## Pd2AgBi(331) slab (space group Fm-3m, cubic)
r2SCAN results
surface energy γ: 0.94 J m⁻²

## NbVInC (space group P-3m1), (10-11) surface
PBEsol results
surface energy γ: 2.11 J m⁻²

## pyrite-type PtBi2 (space group Pa-3), (110) surface
r2SCAN results
surface energy γ: 0.70 J m⁻²

## CuMg2GaSe4 (space group I-42m), (102) surface
r2SCAN results
surface energy γ: 0.50 J m⁻²